{"formula": "MgO", "sg": "Fm-3m, no. 225", "case": "(B(Mg)–B(Mg)) defect complex, C2 geometry, q = 0", "xc": "HSE06 at r²SCAN's lattice", "remark": "the structure may be metastable in r2SCAN", "minimum B-O bond distance at the defect site [angstrom]": 1.493, "2nd shortest d(B–O) at the defect [angstrom]": 1.494}
{"formula": "gaseous triisopropoxyborane (B(OiPr)3)", "case": "B atom (bonded to 3 O), isolated molecule", "xc": "r²SCAN+rVV10", "bonded B–O distance [angstrom]": 1.37}
{"formula": "monoclinic HfO2", "sg": "P21/c, no. 14", "case": "B(i), C1 geometry, q = -1", "xc": "HSE06 at r²SCAN's lattice", "d(B–O) at the defect [angstrom]": 1.401}